{"formula": "Br₃Cl", "sg": "Amm2", "xc": "rev-vdW-DF2", "E_form [eV/atom]": -0.08}
{"formula": "Cs2Al2O(PO4)2", "sg": "P-1", "xc": "HSE06 hybrid DFT", "E_form [eV/atom]": -2.69}
{"formula": "rhombohedral Sb₂Se₃", "sg": "R3̄m", "xc": "r²SCAN+rVV10", "E_form [eV/atom]": -0.27, "measured": "Sb2Se3 (orthorhombic, Pnma): formation enthalpy = -127.6 kJ/mol (298 K)"}
{"formula": "LiYF₄", "sg": "I4₁/a", "xc": "r2SCAN meta-GGA", "E_form [eV/atom]": -4.06}
{"formula": "beta-Be(OH)₂", "xc": "r2SCAN meta-GGA", "E_form [eV/atom]": -1.83, "measured": "formation enthalpy = -904 kJ/mol, or -1.87 eV/atom (298 K)"}
{"formula": "Ti6AuGa5", "sg": "Immm", "xc": "r2SCAN meta-GGA", "E_form [eV/atom]": -0.52}
{"formula": "Mn5GeB2", "sg": "I4/mcm", "xc": "r2SCAN meta-GGA", "E_form [eV/atom]": -0.26}
{"formula": "ScPdBi", "sg": "P6₃/mmc", "xc": "r2SCAN meta-GGA", "E_form [eV/atom]": -0.64}
{"formula": "CoTi₄S₈", "sg": "C2/m", "xc": "r2SCAN meta-GGA", "E_form [eV/atom]": -1.43}
{"formula": "B₅H₉", "sg": "I4mm", "xc": "r2SCAN meta-GGA", "E_form [eV/atom]": -0.05}
{"formula": "Y5ScN6", "sg": "C2/m", "xc": "r2SCAN meta-GGA", "E_form [eV/atom]": -1.96}
{"formula": "SbAs", "sg": "R3m", "xc": "r2SCAN meta-GGA", "E_form [eV/atom]": 0.00}
{"formula": "SrCaH₄", "sg": "P2₁/m", "xc": "r2SCAN meta-GGA", "E_form [eV/atom]": -0.66}
{"formula": "CaPtGa₂", "sg": "Cmcm", "xc": "r2SCAN meta-GGA", "E_form [eV/atom]": -0.86}
{"formula": "K₃Ca₂SbO₆", "sg": "C2/m", "xc": "r2SCAN meta-GGA", "E_form [eV/atom]": -2.26}
{"formula": "Nd₃CoGe₂", "sg": "Pnma", "xc": "r2SCAN meta-GGA", "E_form [eV/atom]": -0.70}